Calculated properties

r²SCAN predicts that Nb3Pb (space group Pm-3m) (remark: doubtful: the cell is unstable against strain in DFT) has an elastic constant C11 of 131.2 GPa, an elastic constant C12 of 175.1 GPa and an elastic constant C44 of 90.47 GPa.